Within r2SCAN, fluorite CdF2 [Fm-3m] is found to have an electron density-of-states effective mass of 0.41 m0, a N_c at 300 K of 6.5e+18 cm^-3, an effective mass (holes) of 3.0 m0, a hole density-of-states effective mass of 11 m0, a N_v at 300 K of 9.1e+20 cm^-3 and a VB1–VB2 splitting of 0.00 eV.
LiScNiSn [F-43m] was studied in r2SCAN, where its electron density-of-states effective mass equals 5.3 m0, its N_c at 300 K equals 3.1e+20 cm^-3, its spacing of the two lowest CBs equals 1.42 eV, its effective mass (holes) equals 0.41 m0, its hole density-of-states effective mass equals 2.2 m0 and its N_v at 300 K equals 8.5e+19 cm^-3.
Cs2UCl2F4 [C2/m, no. 12] was studied in r2SCAN+U, where its electron density-of-states effective mass equals 22 m0, its N_c at 300 K equals 2.7e+21 cm^-3, its energy separation to the next conduction band of the same spin equals 0.19 eV, its E_CBM(opposite spin) − E_CBM equals 0.58 eV, its hole density-of-states effective mass equals 25 m0 and its N_v at 300 K equals 3.2e+21 cm^-3.
CsTlTcF6 [P42nm, no. 102] was studied in r2SCAN, where its electron density-of-states effective mass equals 19 m0, its N_c at 300 K equals 2.1e+21 cm^-3, its energy separation to the next conduction band of the same spin equals 0.00 eV, its E_CBM(opposite spin) − E_CBM equals 0.99 eV, its effective mass (holes) equals 33 m0 and its hole density-of-states effective mass equals 17 m0.